compound & system & functional & remark & result \\
\hline
gaseous ZnCl2(PH3) & name: dichloro(phosphine)zinc & ωB97M-V//ωB97X-D3(BJ) & not checked against measurements & vertical ionization energy 10.45 eV; adiabatic electron affinity (the anion is in loosely held pieces) 0.88 eV; anion vertical detachment energy (the anion is in loosely held pieces) 2.52 eV \\
bare Co(0001) & ordered monolayer of the phosphonic acid C11H23O3P (R-PO(OH)2 → RPO3H* + ½ H2, R = undec-10-enyl), 4.76 molecules per nm², 1 per cell & optB88-vdW on rev-vdW-DF2 geometries & not checked against measurements & reaction energy per molecule (from the uncoated surface and the gas, negative if favourable) -2.97 eV \\
initially bare amorphous InGaZnO4, after replacing 0.9 O per nm² by 2 Cl each & 1.16 nm² cell & r²SCAN+rVV10 & from a provisional projection; one patch of a glass that a learned potential made & mean ICOHP of the intact back bonds to O before the modification (surface Zn bonded to 1 Cl of the added atoms) -1.87 eV; mean ICOHP of the intact back bonds to O after the modification (surface Zn bonded to 1 Cl of the added atoms) -1.85 eV \\
layered hexagonal phase of ZnO with a beryllium cation fraction of 8.33%, constrained to stay flat & stress-free, one quasi-random Zn44Be4O48 cell & HSE06 on r²SCAN+rVV10 geometries & this method missed its lab check & calculated band gap (counting any defect levels) 2.91 eV \\